Computed values

Crystal; Space group; System; Functional; Remark; Magnetic moment [μB/atom]
VPt4S3Se7; No. 8; -; mBEEF; -; 0.11
MnRh6Al5; No. 65; -; DFT-PBEsol; -; 0.37
MnPtS2O8; No. 12; -; DFT-PBEsol; doubtful; 0.58
RuCu; -; (11-20) thin film, about 8 Å thick, with manganese in place of the outermost ruthenium; DFT-PBEsol; -; 0.61